Q: What does CHGNet 0.3.0 (machine-learned potential) give for an isolated sheet of carbon (-1.2% in-plane biaxial strain)?
A: The lowest zone-center optical phonon frequency (negative if imaginary) is 398.5 cm⁻¹.

Q: What does HSE06@PBE give for W4SSe7 in Pm (+1% biaxial strain in the (001) plane)?
A: The calculated band gap is 1.25 eV.

Task: estimate the PBEsol result for Ca2H3PO6 in P-62m (remark: doubtful: two programs disagree under PBEsol).
Answer: lowest zone-center optical phonon frequency (negative if imaginary) 71.69 cm⁻¹ and signed birefringence (nε − nω) 0.037

Task: estimate the rSCAN result for Pd2Au7Sn3 in P3m1.
Answer: mean density of states in a window of roughly ±0.4 eV centred on EF 0.290 states/eV per atom

Q: What does PBEsol give for a sheet of Sb2Se3?
A: The conduction band minimum below the vacuum level is 4.57 eV.

Q: What does LDA give for 3R-NbS2 in R3m?
A: The mean atomic volume is 18.0 Å³/atom.

Task: estimate the HSE06@PBE result for AgBiSeCl2 in Cmcm.
Answer: calculated band gap 2.16 eV

Task: estimate the r2SCAN result for Y2CdS4 thiospinel ((001) plane strained biaxially by -0.5%).
Answer: electron effective mass m* 0.26 m_0